Computed values

DFT-r2SCAN gives an In atom (bonded to 6 O; 2.93 Å from the defect) at interstitial H (charge +1; as a hydroxyl; nearest metals Ga at 2.3 Å, Zn at 2.6 Å, In at 2.8 Å, In at 2.9 Å and In at 3.0 Å) in amorphous InGaZnO4 (remark: not checked against measurements; a learned potential made the glass; includes a lasting rearrangement of the glass; without the cell's charged background, about 0.2 eV higher per unit of positive charge; with the core hole its sign may differ) an In 1s binding energy shift without final-state effects, relative to the In average in the defect-free film of -0.08 eV and an initial-state ΔBE(In 1s) vs. the same atom without the defect of -0.04 eV.
DFT-r2SCAN gives an In atom (bonded to 5 O; 3.51 Å from the defect) at interstitial H (charge -1; as H on metal; nearest metals In at 1.8 Å, In at 2.2 Å, In at 2.8 Å, In at 3.4 Å and In at 3.5 Å) in amorphous In2O3 (remark: not checked against measurements; a learned potential made the glass; usually not the lowest form at this charge; without the cell's charged background, about 0.2 eV higher per unit of positive charge; with the core hole its sign may differ) an In 1s binding energy shift without final-state effects, relative to the In average in the defect-free film of 0.15 eV and an initial-state ΔBE(In 1s) vs. the same atom without the defect of -0.05 eV.
DFT-r2SCAN gives an In atom (bonded to 7 O; to 6 O without the defect; 3.93 Å from the defect) at an O vacancy holding two H (charge 0; as two H on metals; the missing O was bonded to 3 In; nearest metals In at 2.0 Å, In at 2.1 Å, In at 2.3 Å, In at 2.8 Å and In at 3.3 Å) in amorphous In-Zn oxide (In:Zn = 5:1) (remark: not checked against measurements; a learned potential made the glass; with the core hole its sign may differ) an In 1s binding energy shift without final-state effects, relative to the In average in the defect-free film of 0.69 eV and an initial-state ΔBE(In 1s) vs. the same atom without the defect of 0.11 eV.
DFT-r2SCAN predicts that an In atom (bonded to 5 O; 2.54 Å from the defect) at interstitial H (charge -1; as a hydroxyl; nearest metals Zn at 2.3 Å, In at 2.5 Å, Ga at 2.6 Å, In at 2.8 Å and In at 3.4 Å) in amorphous In-Ga-Zn-O (In:Ga:Zn = 3:2:1) (remark: not checked against measurements; a learned potential made the glass; it may ionize in a larger cell; metals trap two of the electrons, and in HSE06 such forms are almost never as stable as charge +1; without the cell's charged background, about 0.2 eV higher per unit of positive charge; with the core hole its sign may differ) has an In 1s binding energy shift without final-state effects, relative to the In average in the defect-free film of 0.45 eV and an initial-state ΔBE(In 1s) vs. the same atom without the defect of -0.05 eV.
DFT-r2SCAN predicts that an In atom (bonded to 6 O; 3.02 Å from the defect) at interstitial H (charge +1; as a hydroxyl; nearest metals Ga at 2.5 Å, Ga at 2.6 Å, In at 2.7 Å, In at 3.0 Å and In at 3.0 Å) in amorphous oxide of In and Ga in the atomic ratio 1:1 (remark: not checked against measurements; a learned potential made the glass; without the cell's charged background, about 0.2 eV higher per unit of positive charge; with the core hole its sign may differ) has an In 1s binding energy shift without final-state effects, relative to the In average in the defect-free film of 0.12 eV and an initial-state ΔBE(In 1s) vs. the same atom without the defect of 0.43 eV.
DFT-r2SCAN gives an In atom (bonded to 6 O; 3.58 Å from the defect) at an O vacancy (charge 0; the missing O was bonded to 3 In; nearest metals In at 1.8 Å, In at 1.9 Å, In at 2.7 Å, Zn at 3.0 Å and Zn at 3.3 Å) in amorphous oxide of In and Zn in the atomic ratio 1:1 (remark: not checked against measurements; a learned potential made the glass; with the core hole its sign may differ) an In 1s binding energy shift without final-state effects, relative to the In average in the defect-free film of -0.25 eV and an initial-state ΔBE(In 1s) vs. the same atom without the defect of 0.01 eV.
DFT-r2SCAN gives an In atom (bonded to 5 O; 3.19 Å from the defect) at interstitial H (charge -1; as a hydroxyl; nearest metals In at 2.5 Å, In at 2.7 Å, Ga at 2.8 Å, In at 2.8 Å and In at 2.9 Å) in amorphous In-Ga-Zn-O (In:Ga:Zn = 2:2:1) (remark: not checked against measurements; a learned potential made the glass; metals trap two of the electrons, and in HSE06 such forms are almost never as stable as charge +1; without the cell's charged background, about 0.2 eV higher per unit of positive charge; with the core hole its sign may differ) an In 1s binding energy shift without final-state effects, relative to the In average in the defect-free film of -0.20 eV and an initial-state ΔBE(In 1s) vs. the same atom without the defect of -0.41 eV.
DFT-r2SCAN gives an In atom (bonded to 5 O; 3.78 Å from the defect) at interstitial H (charge -1; as H on metal; nearest metals In at 1.9 Å, In at 2.1 Å, Ga at 2.2 Å, Zn at 3.0 Å and Zn at 3.1 Å) in amorphous In-Ga-Zn-O (In:Ga:Zn = 5:1:3) (remark: not checked against measurements; a learned potential made the glass; usually not the lowest form at this charge; without the cell's charged background, about 0.2 eV higher per unit of positive charge; with the core hole its sign may differ) an In 1s binding energy shift without final-state effects, relative to the In average in the defect-free film of 0.39 eV and an initial-state ΔBE(In 1s) vs. the same atom without the defect of -0.11 eV.
DFT-r2SCAN predicts that an In atom (with a share of the trapped electrons; neighbours O at 2.12, 2.16, 2.18 and 2.57 Å; nearest metal Zn at 2.93 Å; 1.77 Å from the defect) at an O vacancy (charge 0; the missing O was bonded to 2 In and 2 Zn; nearest metals In at 1.8 Å, Zn at 2.0 Å, Zn at 2.1 Å, In at 2.4 Å and Zn at 3.2 Å) in amorphous In-Ga-Zn-O (In:Ga:Zn = 3:1:1) (remark: not checked against measurements; a learned potential made the glass; with the core hole its sign may differ) has an In 1s binding energy shift without final-state effects, relative to the In average in the defect-free film of 0.20 eV and an initial-state ΔBE(In 1s) vs. the same atom without the defect of 0.23 eV.
DFT-r2SCAN gives an In atom (bonded to 5 O; 3.82 Å from the defect) at interstitial H (charge -1; as H on metal; nearest metals Ga at 1.7 Å, In at 1.7 Å, Ga at 2.6 Å, In at 2.9 Å and In at 3.4 Å) in amorphous oxide of In and Ga in the atomic ratio 3:1 (remark: not checked against measurements; a learned potential made the glass; usually not the lowest form at this charge; includes a lasting rearrangement of the glass; without the cell's charged background, about 0.2 eV higher per unit of positive charge; with the core hole its sign may differ) an In 1s binding energy shift without final-state effects, relative to the In average in the defect-free film of 0.21 eV and an initial-state ΔBE(In 1s) vs. the same atom without the defect of 0.02 eV.
DFT-r2SCAN predicts that an In atom (with a share of the trapped electrons; neighbours O at 2.08, 2.10 and 2.15 Å; nearest metal In at 2.86 Å; 1.48 Å from the defect) at an O vacancy (charge 0; the missing O was bonded to 3 In; nearest metals In at 1.5 Å, In at 1.9 Å, In at 2.9 Å, In at 3.5 Å and In at 3.7 Å) in amorphous In-Ga-Zn-O (In:Ga:Zn = 4:1:1) (remark: not checked against measurements; a learned potential made the glass; the structure isn't a minimum in HSE06; with the core hole its sign may differ) has an In 1s binding energy shift without final-state effects, relative to the In average in the defect-free film of 0.14 eV and an initial-state ΔBE(In 1s) vs. the same atom without the defect of 0.56 eV.
DFT-r2SCAN predicts that an In atom (bonded to 6 O; 3.59 Å from the defect) at interstitial H (charge -1; as H on metal; nearest metals In at 1.9 Å, In at 2.2 Å, In at 2.5 Å, In at 3.4 Å and In at 3.6 Å) in amorphous In-Ga-Zn-O (In:Ga:Zn = 10:1:1) (remark: not checked against measurements; a learned potential made the glass; usually not the lowest form at this charge; includes a lasting rearrangement of the glass; without the cell's charged background, about 0.2 eV higher per unit of positive charge; with the core hole its sign may differ) has an In 1s binding energy shift without final-state effects, relative to the In average in the defect-free film of -0.42 eV and an initial-state ΔBE(In 1s) vs. the same atom without the defect of 0.15 eV.
DFT-r2SCAN predicts that an In atom (bonded to 5 O; to 6 O without the defect; 2.27 Å from the defect) at an O vacancy holding one H (charge +1; as H on metal; the missing O was bonded to 4 In; nearest metals In at 1.9 Å, In at 2.3 Å, In at 2.3 Å, In at 2.4 Å and In at 3.8 Å) in amorphous In-Ga-Zn-O (In:Ga:Zn = 5:1:6) (remark: not checked against measurements; a learned potential made the glass; without the cell's charged background, about 0.2 eV higher per unit of positive charge; with the core hole its sign may differ) has an In 1s binding energy shift without final-state effects, relative to the In average in the defect-free film of 0.37 eV and an initial-state ΔBE(In 1s) vs. the same atom without the defect of 0.21 eV.
DFT-r2SCAN predicts that an In atom (bonded to 4 O; to 5 O without the defect; 2.40 Å from the defect) at an O vacancy holding two H (charge 0; as two H on metals; the missing O was bonded to 2 In and 2 Zn; nearest metals Zn at 1.9 Å, Zn at 2.3 Å, In at 2.4 Å, In at 2.6 Å and Zn at 2.7 Å) in amorphous In-Zn oxide (In:Zn = 1:3) (remark: not checked against measurements; a learned potential made the glass; includes a lasting rearrangement of the glass; with the core hole its sign may differ) has an In 1s binding energy shift without final-state effects, relative to the In average in the defect-free film of 0.09 eV and an initial-state ΔBE(In 1s) vs. the same atom without the defect of 0.21 eV.
DFT-r2SCAN gives an In atom (bonded to 5 O; 3.22 Å from the defect) at interstitial H (charge +1; as a hydroxyl; nearest metals In at 2.6 Å, In at 2.7 Å, Zn at 2.9 Å, In at 3.2 Å and In at 3.3 Å) in amorphous In-Ga-Zn-O (In:Ga:Zn = 4:2:3) (remark: not checked against measurements; a learned potential made the glass; without the cell's charged background, about 0.2 eV higher per unit of positive charge; with the core hole its sign may differ) an In 1s binding energy shift without final-state effects, relative to the In average in the defect-free film of 0.66 eV and an initial-state ΔBE(In 1s) vs. the same atom without the defect of 0.10 eV.
DFT-r2SCAN predicts that an In atom (bonded to 6 O; 3.95 Å from the defect) at an O vacancy holding one H (charge +1; as H on metal; the missing O was bonded to 2 Ga and 1 Zn; nearest metals Ga at 1.8 Å, Zn at 1.9 Å, Ga at 2.6 Å, Ga at 2.7 Å and Ga at 3.7 Å) in amorphous In-Ga-Zn-O (In:Ga:Zn = 2:1:1) (remark: not checked against measurements; a learned potential made the glass; without the cell's charged background, about 0.2 eV higher per unit of positive charge; with the core hole its sign may differ) has an In 1s binding energy shift without final-state effects, relative to the In average in the defect-free film of -0.25 eV and an initial-state ΔBE(In 1s) vs. the same atom without the defect of 0.23 eV.
DFT-r2SCAN gives an In atom (bonded to 5 O; 3.21 Å from the defect) at interstitial H (charge +1; as a hydroxyl; nearest metals Zn at 2.7 Å, In at 2.7 Å, In at 2.9 Å, Zn at 3.0 Å and In at 3.2 Å) in amorphous In-Zn oxide (In:Zn = 2:1) (remark: not checked against measurements; a learned potential made the glass; without the cell's charged background, about 0.2 eV higher per unit of positive charge; with the core hole its sign may differ) an In 1s binding energy shift without final-state effects, relative to the In average in the defect-free film of -0.06 eV and an initial-state ΔBE(In 1s) vs. the same atom without the defect of 0.02 eV.
DFT-r2SCAN gives an In atom (bonded to 6 O; 3.69 Å from the defect) at an O vacancy holding two H (charge 0; as two H on metals; the missing O was bonded to 2 In, 1 Ga and 1 Zn; nearest metals In at 2.1 Å, In at 2.1 Å, Ga at 2.3 Å, Zn at 2.8 Å and Ga at 3.3 Å) in amorphous In-Ga-Zn-O (In:Ga:Zn = 3:1:2) (remark: not checked against measurements; a learned potential made the glass; includes a lasting rearrangement of the glass; with the core hole its sign may differ) an In 1s binding energy shift without final-state effects, relative to the In average in the defect-free film of -0.04 eV and an initial-state ΔBE(In 1s) vs. the same atom without the defect of 0.18 eV.